{"compound": "Mg2C (magnesium methanide)", "space_group": "Fm-3m", "system": "(331) surface plane, terminated by Mg over C, from the bulk band edges", "method": "HSE06", "VBM depth below vacuum [eV]": 3.94}
{"compound": "Sr2NiMoO6 (strontium nickel molybdate)", "space_group": "I4/m", "system": "(001) surface plane, terminated by Sr2O2 over NiMoO4, from the bulk band edges", "method": "r2SCAN+U", "VBM depth below vacuum [eV]": 4.40}
{"compound": "Mn(OH)Cl", "space_group": "Pnma", "system": "(101) surface, ending in Cl over Cl, from the bulk band edges", "method": "r2SCAN+U+rVV10", "VBM depth below vacuum [eV]": 6.68}
{"compound": "Y2ScN3", "space_group": "Immm", "system": "(103) surface, ending in Y2ScN3 over Y2ScN3, from the bulk band edges", "method": "r2SCAN", "VBM depth below vacuum [eV]": 3.40}